First-principles data

* post-reaction complex of the ligand exchange RuCl₄ + AlH(CH₃)₂ → RuHCl₃ + Al(CH₃)₂Cl in the gas phase, 2S+1 = 1: ωB97X-D3(BJ) (remark: spin-contaminated) bond length d_Cl–Al of the additional bond between the two reacting species 2.29 Å, Mayer bond order of the additional Cl–Al bond between the two reactants 0.59, sum of Hirshfeld charges on the atoms of the first reactant -0.07 e, absolute net spin population of the first-reactant fragment 0.00